{"compound": "Au2GaTe3", "space_group": "Cc", "method": "MACE-MPA-0 (machine-learned potential)", "bulk modulus [GPa]": 47}
{"compound": "Ca2FeTaO6", "space_group": "P4/mmm", "method": "TPSS", "density of states within about 0.2 eV of the Fermi level [states/eV per atom]": 0.278, "spin polarisation near the Fermi level [%]": -48.16, "largest spin moment on one atom [μB]": 3.194}
{"compound": "BaSrNb4O12", "space_group": "P2/m", "system": "+2.4% biaxial strain in the (100) plane, other dimensions held", "method": "r2SCAN meta-GGA", "mean distance to the nearest neighbour [Å]": 2.001, "shortest distance from Nb to its first shell of neighbours [Å]": 1.875, "longest distance from Nb to its first shell of neighbours [Å]": 2.240}
{"compound": "tribarium tungstate", "space_group": "Fm-3m", "system": "5 GPa", "method": "r2SCAN meta-GGA", "computed band gap [eV]": 3.1}
{"compound": "ZnCuMo2O8", "space_group": "P-1", "system": "16 GPa", "method": "PBEsol+SOC", "largest spin moment on one atom [μB]": 0.515, "largest orbital moment on one atom, in size [μB]": 0.050}
{"compound": "iron chromium sulfide", "space_group": "Fd-3m", "method": "DFT-LDA", "magnetic moment [μB per atom]": 0.3, "experiment": "saturation moment per atom = 0.214 μB (spinel)"}
{"compound": "MgAgZn2Te4", "space_group": "Ama2", "method": "mBEEF", "remark": "doubtful: it includes the strain energy of another functional's geometry", "formation energy [eV per atom]": -0.5}
{"compound": "Ag5Pt2", "space_group": "I4/mmm", "method": "MACE-MPA-0 (machine-learned potential)", "lowest optical phonon at the zone centre (negative if imaginary) [cm⁻¹]": 39.94}
{"compound": "arsenic monosulfide", "space_group": "Fm-3m", "method": "rev-vdW-DF2", "density [g/cm³]": 4.628, "mean distance to the nearest neighbour [Å]": 2.677, "lattice constant a [Å]": 5.355, "shortest distance from As to another atom [Å]": 2.677, "experiment": "AsS (realgar, P21/c): density = 3.56 g/cm³"}
{"compound": "Cd2Hg3ZnS6", "space_group": "P3m1", "method": "DFT (PBEsol)", "lowest optical phonon at the zone centre (negative if imaginary) [cm⁻¹]": 18.27}
{"compound": "Ca2CoPt3", "space_group": "C2/m", "method": "PBEsol+SOC", "density of states within about 0.4 eV of the Fermi level [states/eV per atom]": 0.794, "largest spin moment on one atom [μB]": 1.325, "largest orbital moment on one atom, in size [μB]": 0.045}
{"compound": "MgTiAg4", "space_group": "Cmmm", "method": "DFT-LDA", "formation energy [eV per atom]": -0.1}